Simulation summary

Calculations on the (Si_i–Ge_Si) defect complex in diamond cubic Si (Fd-3m) (charge +1, spin 1/2, about Cs symmetry, nucleus: Si with 5 Si at 2.35 to 2.47 Å, 2.41 Å from the atom with the most spin, mean of 2 alike) with r2SCAN on HSE06 geometries (remark: this charge is never the stable one; the isotropic part lacks core polarization) yield a Fermi-contact hyperfine coupling a for silicon-29 of -42.3 MHz and an anisotropic ²⁹Si hyperfine constant b (A∥ = a + 2b) of -2.83 MHz.

Calculations on the (V_N–C_N) defect complex in sinoite (Si2N2O) (charge +3, spin 1/2, about C1 symmetry, nucleus: Si with 1 O at 1.56 Å, 1 N at 1.64 Å and 1 C at 1.75 Å, 1.75 Å from the atom with the most spin) with DD-PBE0 on HSE06 geometries (remark: the isotropic part lacks core polarization) yield a Fermi-contact hyperfine coupling a for silicon-29 of 57.9 MHz and an anisotropic ²⁹Si hyperfine constant b (A∥ = a + 2b) of -2.47 MHz.

With DD-PBE0 on HSE06 geometries, we obtain for the (N_C–F_C) defect complex in 4H-SiC (P63mc) (4H polytype, charge +1, spin 1/2, on the hexagonal site of C and the quasi-cubic site of C, about C1 symmetry, nucleus: Si with 3 C at 1.86 to 1.90 Å, with the most spin) (remark: this charge is never the stable one; the isotropic part lacks core polarization) a Fermi-contact hyperfine coupling a for silicon-29 of -380 MHz and an anisotropic ²⁹Si hyperfine constant b (A∥ = a + 2b) of -51.2 MHz.

With DD-PBE0 on HSE06 geometries, we obtain for interstitial Ta in β-Si3N4 (P63/m) (charge +2, spin 3/2, about S6 symmetry, nucleus: Si with 4 N at 1.72 to 1.79 Å, 3.47 Å from the atom with the most spin, mean of 6 alike) (remark: the isotropic part lacks core polarization) a Fermi-contact hyperfine coupling a for silicon-29 of -8.12 MHz and an anisotropic ²⁹Si hyperfine constant b (A∥ = a + 2b) of -0.48 MHz.

With PBEsol on HSE06 geometries, we obtain for the (F_i–As_Si) defect complex in α-quartz SiO2 (P3221) (charge +1, spin 1/2, about C1 symmetry, nucleus: Si with 4 O at 1.59 to 1.65 Å, 2.88 Å from the atom with the most spin) (remark: the isotropic part lacks core polarization) a Fermi-contact hyperfine coupling a for silicon-29 of 10.9 MHz and an anisotropic ²⁹Si hyperfine constant b (A∥ = a + 2b) of 0.78 MHz.